Calculated properties

compound, case, theory, remark, result
reaction SiH4* + F* → SiH3* + HF* on Mo(110) precovered with 10.7 F per nm², periodic surface cell of 1.12 square nanometres, optB88-vdW//rev-vdW-DF2, "the same calculation in rev-vdW-DF2 missed its lab check on clean surfaces' barriers; an adsorbed state may be short-lived; the layer rearranges into a higher form than its reference, and a lower one may exist; the layer has a lower arrangement that the search missed; the barrier may be too high, as the path starts above the reactants' lowest state; only an estimate, as no saddle converged", reverse activation barrier from the separately adsorbed products 1.39 eV
rutile-structured TiO2, "(100) film at +1% biaxial strain, space group Pnn2, the ideal rutile cell's axes, single domain at 0 K and fixed strain", DFT-PBEsol, "the same calculation in r2SCAN+rVV10 missed its lab check; functionals disagree on whether it's polar; the cell is polar, so this may be a frozen ferroelectric's response; undoped rutile TiO2 comes out much too soft", mean static permittivity 346; static permittivity normal to the film 259; static permittivity along a 259; static permittivity along b 385; static permittivity along c 394